Computed values

PBEsol ΔSCF on r2SCAN+rVV10 geometries predicts that a surface Ru atom (bonded to 6 Al and 4 Ru, and to N of the adsorbate; level with the adsorbate-free surface's top heavy atom; one of 2 alike) beside reacted NF3 (split into N (on Al and Ru) and 3 × F (on Al and Ru)) on bare RuAl (110) substrate (adsorbate coverage of 1.00 per nm²) (remark: its lab check passed, but had no case like this; other products may be lower) has a Ru 3d5/2 chemical shift referenced to the substrate's own Ru 3d5/2 line of 0.61 eV.